Computed values

Within HSE06-D3(BJ)//r2SCAN+rVV10 with a ωB97M-V cluster correction, the reaction O-H* + O-AlMe2* → (O)2AlMe* + CH4 (later ligand exchange; following O-H* + AlMe3 → O-AlMe2* + CH4; the grafted Al is bonded to one O and one OH of the surface) on α-cristobalite SiO2(101) with 4.9 single silanols per nm² (1.63 nm² cell) (remark: r2SCAN+rVV10 missed its lab check on barriers) is found to have an activation energy of 0.72 eV and a transition-state energy relative to the adsorbed products of 1.62 eV.